First-principles data

diamond cubic Si (Fd-3m), Rh on Si's site, in its lowest form at each charge by HSE06 hybrid DFT => isotropic principal value of the elastic dipole (positive if it expands the crystal) (charge +1, Fermi level at the valence band top) -2.1 eV
magnesium oxide, O vacancy (VO), lowest-energy configuration for each charge state by HSE06 hybrid DFT (remark: not checked against measurements) => isotropic principal value of the elastic dipole (positive if it expands the crystal) (charge +2, Fermi level at the valence band top) 6.4 eV
B2 RuAl (Pm-3m), Ir on Al's site by RPBE (remark: not checked against measurements) => isotropic principal value of the elastic dipole (positive if it expands the crystal) 3.1 eV